CaMn2O5 [Pmmn, no. 59] was studied in HSE06 hybrid DFT, where its net magnetic moment equals 0.0 μB per atom.

Within DFT (PBEsol), Ni2In-type Mn2Sn [P63/mmc] (spins alternating (11-20) planes) is found to have a net magnetic moment of 0.0 μB per atom. Experimentally, Mn2Sn (P63/mmc) has a saturation moment per atom of 0.9 μB.